Calculated properties

| formula | space group | case | theory | remark | result |
|---|---|---|---|---|---|
| pyrite-type palladium diselenide | - | P-for-Se substitution (P(Se)), 1 out of 16 | PET-OMAD-S (machine-learned potential) | - | substitution energy E_sub -0.16 eV |
| orthorhombic SnNiAg2 | Pmn21 | - | PET-OMat-S (machine-learned potential) | without LO-TO splitting | highest optical phonon frequency at Γ 174 cm^-1 |